Simulation summary

| Crystal | Case | Method | Remark | Molecular adsorption energy (negative if bound) [eV] |
|---|---|---|---|---|
| W(110) (clean surface) | bis(ethylbenzene)molybdenum adsorbed on a full inhibitor layer of butanethiol (bound by BuSH → C4H9S* + ½ H2; 6.1 per nm²), 1.48 nm² cell | optB88-vdW//r²SCAN+rVV10 | not checked against measurements; a structure isn't fully relaxed | -0.77 |
| O-terminated TiN(111) with 1 ML O on the sites of the next N layer and H on 1/3 of the O atoms | bis(acetylacetonato)dicarbonylruthenium adsorbed, 1.62 nm² cell | RPBE//r²SCAN+rVV10 | not checked against measurements | 1.09 |
| SiO2(101) (α-cristobalite, OCH3 coverage 4.9 nm⁻²) | tricarbonyl(trimethylenemethane)ruthenium adsorbed, 1.63 nm² cell | r²SCAN+rVV10 | not checked against measurements | -0.53 |
| hydroxylated (-111) surface of monoclinic HfO2 with terminal and bridging OH coverages of 2.3 and 2.3 nm⁻², respectively | HfCl4 adsorbed on a full inhibitor layer of (dimethylamino)trimethylsilane (bound by SiMe3(NMe2) + H* → SiC3H9* + C2H7N; 3.1 per nm²), 1.31 nm² cell | HSE06-D3(BJ)//r²SCAN+rVV10 | not checked against measurements | -0.45 |
| Ru(0001) (clean surface) | tricarbonyl(trimethylenemethane)ruthenium adsorbed on a full inhibitor layer of (dimethylamino)dimethyl(octyl)silane (bound by SiMe2(nOct)(NMe2) → SiC12H28N* + ½ H2; 1.9 per nm²), less one molecule per cell,, 1.57 nm² cell | rev-vdW-DF2//r²SCAN+rVV10 | not checked against measurements; it binds more strongly between the inhibitors; the reference layer relaxed to a lower form | -0.35 |